Computed values

G₀W₀@r²SCAN + r²SCAN+rVV10 relaxation energies gives Ti_W in 2H-WSe₂ (remark: less sure for a partly filled d or f shell; not converged with the cell's size; not checked against measurements) a (-/2-) defect level above the top of the valence band of 0.83 eV.
DFT-HSE06 gives Mg_Si in 3C-SiC in F-43m, No. 216 (in its lowest form at each charge) (remark: not checked against measurements) a (-/2-) defect level above the top of the valence band of 1.27 eV, a pressure coefficient of the (-1/-2) transition level relative to the valence band maximum of 2 meV/GPa and a pressure coefficient of the depth of the (-1/-2) charge transition level below the conduction band edge of -5 meV/GPa.
DFT-r2SCAN predicts that interstitial O in non-crystalline In-Zn oxide of metal ratio In:Zn = 1:1 (at a site where it rests at charge 0 as a peroxide ion, with O bonded to In at 2.19 Å, In at 2.23 Å, In at 2.30 Å, and O bonded to Zn at 1.99 Å, In at 2.27 Å) (remark: a learned potential made the glass; not checked against measurements, and a related check on crystals missed; one site in one model; includes a lasting rearrangement of the glass) has a (0/2-) defect level above the top of the valence band of 0.23 eV.
DFT-HSE06 gives the C_O–F_O center in ferroelectric orthorhombic HfO₂ (in its lowest form at each charge) (remark: not checked against measurements) a (-/3-) defect level above the top of the valence band of 5.73 eV, a pressure coefficient of the (-1/-3) transition level relative to the valence band maximum of 17 meV/GPa and a pressure coefficient of the depth of the (-1/-3) charge transition level below the conduction band edge of -8 meV/GPa.
DD-r²SCAN gives Ge_La in hexagonal La₂O₃ (in its lowest form at each charge) (remark: not checked against measurements) a (-/3-) defect level above the top of the valence band of 5.06 eV, a pressure coefficient of the (-1/-3) transition level relative to the valence band maximum of 32 meV/GPa and a pressure coefficient of the depth of the (-1/-3) charge transition level below the conduction band edge of -29 meV/GPa.
r²SCAN+rVV10 + spin-orbit coupling predicts that hydrogen-doped phosphorene, hydrogen on the phosphorus site, free-standing monolayer (remark: such values missed their lab check) has a (0/-) defect level above the top of the valence band of 1.43 eV, a (0/-) defect level below the bottom of the conduction band of -0.40 eV and a (0/-1) charge transition level relative to the vacuum level of -3.77 eV.
PBEsol on r²SCAN geometries gives an extra Ga atom in organosilicate low-k glass (SiCOH) with one methyl group bonded to each Si (mean over cells' lowest sites) (remark: not checked against measurements; the glass is a bond-switching model) a (+/0) defect level above the top of the valence band of 3.84 eV.
r²SCAN with HSE06 band edges + a polaron self-interaction correction predicts that Be on Al's site in alpha-Al2O3 in R-3c (remark: the host's gap may be too narrow; the carriers probably lie mostly on the host's atoms; this method missed its lab check) has a (0/-) defect level above the top of the valence band of 2.12 eV and a (0/-) defect level below the bottom of the conduction band of 5.98 eV.
r²SCAN+rVV10 + spin-orbit coupling gives hydrogen ad-atom on a single freestanding sheet of 2H-phase MoTe₂ (remark: the same atoms are lower as another defect; such values missed their lab check) a (+/0) defect level above the top of the valence band of 0.62 eV, a (+/0) defect level below the bottom of the conduction band of 0.42 eV, a (+1/0) charge transition level relative to the vacuum level of -4.33 eV, a (0/-) defect level above the top of the valence band of 1.06 eV, a (0/-) defect level below the bottom of the conduction band of -0.03 eV and a (0/-1) charge transition level relative to the vacuum level of -3.88 eV.
G₀W₀@r²SCAN + r²SCAN relaxation energies predicts that Re_Ta in B-Ta₂O₅ (remark: spin-orbit coupling matters here, and is left out; less sure for a partly filled d or f shell; the host's gap is unsure; not converged with the cell's size; not checked against measurements) has a (2+/+) defect level above the top of the valence band of 2.36 eV.
DFT-HSE06 gives gold ad-atom on a single freestanding sheet of 2H-phase MoSe₂ (remark: such values missed their lab check) a (+/0) defect level above the top of the valence band of 0.38 eV, a (+/0) defect level below the bottom of the conduction band of 1.60 eV, a (+1/0) charge transition level relative to the vacuum level of -5.35 eV, a (0/-) defect level above the top of the valence band of 1.71 eV, a (0/-) defect level below the bottom of the conduction band of 0.26 eV and a (0/-1) charge transition level relative to the vacuum level of -4.01 eV.
r²SCAN with HSE06 band edges + a hydrogenic model with r²SCAN's band mass predicts that interstitial Ti in wurtzite InN in P63mc (remark: an unsure finite-size correction; a lower state may be missing; less sure for a partly filled d or f shell; this method missed its lab check) has a (+/0) defect level above the top of the valence band of 0.67 eV and a (+/0) defect level below the bottom of the conduction band of 0.01 eV.
DFT-HSE06 gives the Va_O–Va_Si center in quartz (SiO₂) in P3₂21, No. 154 (net spin 0 μB at charge +2 and 1 μB at charge +1, in a metastable form at charge +2) (remark: a lower electronic state was found; it has rearranged away from the named sites; one charge is never the lowest (negative U); an unsure charge correction) a (2+/+) defect level above the top of the valence band of 1.12 eV and a (2+/+) defect level below the bottom of the conduction band of 6.70 eV.
r²SCAN with HSE06 band edges gives Ga on Sr's site in cubic SrTiO3 in Pm-3m (remark: the host's gap is unsure; this method missed its lab check) a (+/-) defect level above the top of the valence band of 2.87 eV and a (+/-) defect level below the bottom of the conduction band of 0.46 eV.
dielectric-dependent range-separated hybrid r²SCAN predicts that CN on S's site in free-standing monolayer 2H-MoS2 (remark: such values missed their lab check) has a (+/0) defect level above the top of the valence band of 1.10 eV, a (+/0) defect level below the bottom of the conduction band of 1.65 eV, a (+1/0) charge transition level relative to the vacuum level of -5.56 eV, a (0/-) defect level above the top of the valence band of 2.07 eV, a (0/-) defect level below the bottom of the conduction band of 0.69 eV and a (0/-1) charge transition level relative to the vacuum level of -4.59 eV.
DD-RSH-CAM gives Wᵢ in α-AlF₃ in R-3c, No. 167 (remark: a lower state may be missing; spin-orbit coupling matters here, and is left out; less sure for a partly filled d or f shell; the host's gap may be too wide; this method missed its lab check) a (4+/3+) defect level above the top of the valence band of 4.85 eV, a (4+/3+) defect level below the bottom of the conduction band of 10.66 eV, a (3+/2+) defect level above the top of the valence band of 7.61 eV and a (3+/2+) defect level below the bottom of the conduction band of 7.90 eV.